First-principles data

* Zn$_{2}$Sn$_{2}$SbP$_{3}$ [C2], sodium interstitial defect: the study of a defect (r2SCAN+rVV10, against HSE06's band edges) formation energy of the defect with the Fermi level at mid-gap, under growth conditions that favour it 1.18 eV, interstitial E$_{f}$ at E$_{F}$ = E$_{g}$/2 (elemental chemical potential) 0.24 eV